DFT results

| compound | system | theory | remark | energy of the transition state relative to the gas-phase reactant [eV] |
|---|---|---|---|---|
| reaction Ru(CH2CHCHCH2)(PhEt)* → Ru(cyclo[C(CH2CH2)CHCHCHCHCH])(CH2CHCHCH2)* + H* on Ru(10-15) precovered with 5.9 NH per nm² | 1.69 nm² cell, PhEt: ethylbenzene | RPBE//rev-vdW-DF2 | the barrier may be far too high, as the path may not begin at the reactant's lowest pose; the layer rearranges into a higher form than its reference, and a lower one may exist; the search may have missed a lower arrangement of the layer | 1.80 |